Computed values

V2SnO6 (P-31m), antiferromagnetic order between adjacent (0001) planes / PBEsol / volume per atom: 10.4 A^3/atom
CdAl4P4Se (R3m) / HSE06 / volume per atom: 21.8 A^3/atom
BaIn4GeSi2 (P4/mmm), cell parameters taken from BaMg4GeSi2 / PBEsol / density of states within about 0.2 eV of the Fermi energy: 0.518 states/eV per atom / C11: 82.02 GPa / C12: 73.64 GPa / C13: 87.71 GPa / C33: 74.49 GPa / C44: -31.48 GPa
NbZrV2Se8 (P2/m), external pressure of 1 GPa / rev-vdW-DF2 / volume per atom: 20.9 A^3/atom
Ca2Zn4AlGa3 (C222) / PBEsol / ρ_calc: 5.200 g/cm3 / mean nearest-neighbour (NN) spacing: 2.622 Å / unit-cell parameter b: 11.19 Å / ⟨d⟩ from the Ga site to its 8 NNs: 2.723 Å
Ba4Pd4Li3CuZn4 (R3m) / PET-OMat-S (machine-learned potential) / enthalpy of formation: -0.40 eV/atom
YRu (R-3m) / r2SCAN / longitudinal sound speed in the polycrystalline material: 4.160 km/s / S-wave velocity of the polycrystalline material: 1.805 km/s / θD^el: 222.4 K
HfZr2In (P4/mmm) / PBEsol / enthalpy of formation: -0.26 eV/atom